Computed values

LiZn2AlO4 (I-42m)
functional: r2SCAN0
theoretical smallest direct gap: 5.378 eV

Ne (Fm-3m)
functional: optB86b-vdW
remark: doubtful
hole mass (harmonic mean over directions): 5.652 m_e